DFT results

We ran linear response in r2SCAN on Y3Cu6Sn5 in Immm and found that its electron-phonon coupling parameter λel-ph is 0.28.
We ran linear response in r2SCAN on Hf4AlC2 in Cmcm and found that its electron-phonon coupling parameter λel-ph is 0.35.